Computed values

r²SCAN+D3(BJ) gives TaHf2Se4Te2 in P3m1, No. 156 (+1% axial strain along [1-100] at fixed cross-section) a near-Fermi-level density of states (DOS, window half-width ≈ 0.2 eV) of 0.355 states/eV per atom, an energy relative to the unstrained structure of 0.907 meV atom⁻¹ and an applied uniaxial stress (σ > 0 for tension) of 1.104 GPa.